GGA-PBEsol predicts that Au2ZnSiSe2S2 (#5) (constrained to the Ag2ZnSiSe2S2 lattice) (remark: doubtful) has a mean bond length between the Au site and its 4 nearest neighbours of 2.598 Å. GGA-PBEsol gives Au2ZnIn2Se4S (Cm) a mean bond length between the Au site and its 4 nearest neighbours of 2.561 Å. r²SCAN gives Au2InGaSe2Te2 (C2) a mean bond length between the Au site and its 4 nearest neighbours of 2.710 Å. HSE gives Au2HgSiSSe3 (Cm) a mean bond length between the Au site and its 4 nearest neighbours of 2.748 Å. rVV10 gives AuGaSSe (#8) a mean bond length between the Au site and its 4 nearest neighbours of 2.543 Å. GGA-PBEsol predicts that Au2HgSnSeTe3 (#8) has a mean bond length between the Au site and its 4 nearest neighbours of 2.665 Å.